DFT-HSE06 predicts that S_P in BaSrAg2P2 in P-3m1 (1 in 8) has a theoretical max. energy gap near EF of 0.604 eV and a theoretical gap between the highest occupied and lowest unoccupied levels of 0.000 eV. HISS gives a neutral B interstitial in PbB2ZrO6 in R-3 (30-atom cell) a theoretical max. energy gap near EF of 3.501 eV, a theoretical gap between the highest occupied and lowest unoccupied levels of 1.572 eV, a total spin magnetic moment of the cell of 1 Bohr magnetons and a maximum atom-resolved spin moment of 0.123 Bohr magnetons.